- orthorhombic YbYS$_{3}$ (ytterbium yttrium sulfide) in No. 63: r²SCAN nearest-neighbour Yb–S distance 2.63 angstrom, nearest-neighbour Y–S distance 2.71 angstrom
- RbPbCu2F8 in I-4: r²SCAN density of states at the Fermi level with spin-orbit coupling 0.13 per eV per atom
- LaCu8Al4 in I4/mmm: r²SCAN interband ε$_{2}$ at 0.5 eV 77, interband ε$_{2}$ at 0.75 eV 63, interband ε$_{2}$ at 1 eV 45, interband ε$_{2}$ at 1.25 eV 35, interband ε$_{2}$ at 1.5 eV 30, interband ε$_{2}$ at 2 eV 15
- monoclinic TiV$_{4}$Mn intermetallic in No. 12: r²SCAN average Bader charge of Ti 0.93 e, average Bader charge of V 0.01 e, average Bader charge of Mn -0.98 e
- Sm4Si2O7S3 in I41/amd: r2SCAN shifted to the HSE06 gap (remark: 4f levels left out) photon energy hν at the 1 per micron onset of direct absorption 3.89 eV, theoretical onset energy in excess of the band gap E$_{g}$ 0.30 eV, photon energy hν at the 10 per micron onset of direct absorption 4.34 eV, α at 589 nm (direct transitions only) 0.00 per μm, η$_{max}$ of an ideal 0.5 μm thick solar cell (direct transitions only) 0.2 %
- Li3BiZn2O6 in C2/m: r²SCAN heat of formation -1.64 eV atom⁻¹
- monoclinic YPd$_{3}$Zn$_{9}$ intermetallic in No. 12: r²SCAN average Bader volume of Y 15.9 Å^3, average Bader volume of Pd 18.3 Å^3, average Bader volume of Zn 14.6 Å^3
- tetragonal Sr$_{2}$Ni$_{4}$AlGe$_{3}$ (strontium nickel aluminum germanide) in No. 115: r²SCAN optical reflectivity R at 450 nm 41 %, optical reflectivity R at 550 nm 56 %, optical reflectivity R at 633 nm 62 %, optical reflectivity R at 650 nm 62 %